First-principles data

compound, space group, system, measured, theory, result
Ga3Al4SbAs4P2, "Imm2, no. 44", -, -, r2SCAN, net magnetic moment μ 0.00 μB/atom
AcRhSi3, C2/m, -, -, r2SCAN, density 7.26 g/cm3; signed distance to the hull of all other phases (positive above) 66 meV per atom; cohesive energy 5.31 eV per atom; D(EF) 0.30 per eV per atom
TaGe2, P6222, (11-21) surface, -, r2SCAN, electron work function 4.37 eV
ScPd3, "P63/mmc, no. 194", (0001) face, -, r2SCAN, electron work function 4.53 eV
Sr6Bi2Te3, C2/m, -, -, r2SCAN+rVV10, formation enthalpy -1.51 eV per atom
Be2Si3CN4, "P21, no. 4", -, -, "a calculation of effective masses (r2SCAN on HSE06's structure, without spin-orbit coupling)", energy separation between the highest and second-highest valence bands at the VBM k-point 0.20 eV
dititanium carbide, "I41/amd, no. 141", -, -, r2SCAN, modulus of rigidity (G) 113 GPa; modulus of elasticity in tension 278 GPa
Cu9Ga4, P-43m, -, -, r2SCAN, volume per atom 12.4 A^3/atom
thorium nitride fluoride, "R-3m, no. 166", -, -, r2SCAN+rVV10, net magnetic moment μ 0.00 μB/atom
V3AuC2, "P-3m1, no. 164", (0001) face, -, r2SCAN, surface energy γ 0.80 J m⁻²
V14Cd3C7, P-3m1, -, -, PBEsol, density 6.70 g/cm3; signed distance to the hull of all other phases (positive above) 34 meV per atom; D(EF) 0.56 per eV per atom
Ba2TaNbO5N, "P4/nmm, no. 129", -, -, r2SCAN, bulk modulus 186 GPa
K2SrCu2Ge2Se6, "C2, no. 5", -, -, HSE06, calculated VBM–CBM gap 2.42 eV
BaBi2O6, "Pnma, no. 62", -, -, "the study of doping limits (r2SCAN, against HSE06's band edges)", depth of the n-type pinning level below the bottom of the conduction band -1.60 eV
Ca4ScGaAl2O10, P21/c, -, -, HSE06, volume per atom 12.2 A^3/atom
Mg4Se3S, "I-42m, no. 121", "neutral Vac(Mg), Mg-rich", -, r2SCAN+rVV10, defect formation energy 5.94 eV
bixbyite-type alumina, -, -, Al2O3 (alumina): static permittivity 9.5, HSE06, low-frequency dielectric constant 9.5
Li5GaGe2O8, "P21, no. 4", "neutral Vac(Ga), Ga-rich", -, r2SCAN, defect formation energy 9.72 eV
WAl3, "C2/m, no. 12", (001) face, -, r2SCAN, electron work function 3.97 eV
CsVO3, Pbcm, neutral V vacancy, -, r2SCAN, total magnetic moment change ΔM upon vacancy formation 1 μ_B
HfOS, P213, -, -, HSE06, calculated VBM–CBM gap 3.99 eV
CsLi5Nb6O12, "P-3, no. 147", -, -, r2SCAN, net magnetic moment μ 0.00 μB/atom
wadeite-type Rb2TiSi3O9, -, -, -, HSE06, calculated VBM–CBM gap 5.12 eV
MgZnSn2As4, I-4, -, -, r2SCAN+rVV10, bulk modulus 60 GPa